formula & symmetry & system & theory & remark & result \\
\hline
ZnS$_2$C$_2$Se$_6$F$_6$ & #148 & - & rev-vdW-DF2 & - & mean density of states in a window of roughly ±0.4 eV centred on E$_F$ 0.133 states/eV per atom \\
CoNiFe$_6$ & #65 & under +2.25% shear between [010] and [100] & r2SCAN+rVV10 & - & mean density of states in a window of roughly ±0.2 eV centred on E$_F$ 0.595 states/eV per atom; spin polarization near the Fermi level -55.85 %; largest single-site spin moment (m$_{max}$) 2.856 μ_B \\
La2Ni4P3 & I-4m2 & - & DFT-PBEsol & - & D$_{calc}$ 7.038 g/cm^3; ⟨d$_{NN}$⟩ 2.429 angstrom; unit-cell edge length a 3.949 angstrom; cell length c 18.32 angstrom; Ni-site bond distance averaged over the first neighbor shell 2.308 angstrom \\
Sc5Sb3S & P63/mcm & - & PET-OMAD-S (machine-learned potential) & - & formation energy -1.2 eV atom⁻¹ \\
Na2LaSbTe3S & Pm & - & r2SCAN+D3(BJ)+SOC & - & average electron effective mass 0.28 m_e \\
C$_4$H$_6$O$_2$ & #14 & external pressure of 6 GPa & rVV10 & doubtful & average electron effective mass 5.77 m_e \\
V$_3$CoNi$_3$Si$_5$ & #160 & - & MACE-MPA-0 (machine-learned potential) & - & volume per atom 14 Å^3/atom \\
Pd2BiTe & P-6m2 & - & HISS & - & calculated bandgap energy 0.0 eV \\
Ta2Ag9Ni & I4/mmm & I4/mmm order with 67% unlike pairs & DFT-PBEsol & - & volume per atom 17 Å^3/atom \\
ZrPdSi & P63mc & - & DFT-HSE06 & doubtful: it includes the strain energy of another functional's geometry & formation energy -1.0 eV atom⁻¹ \\
Au$_3$Ni$_4$ & #12 & - & LAK & - & net spin moment 0.4 μ_B/atom \\
RhCo$_4$NiGa$_2$ & #166 & - & DFT-PBEsol & - & mean density of states in a window of roughly ±0.2 eV centred on E$_F$ 1.055 states/eV per atom; spin polarization near the Fermi level -55.72 %; largest single-site spin moment (m$_{max}$) 1.265 μ_B \\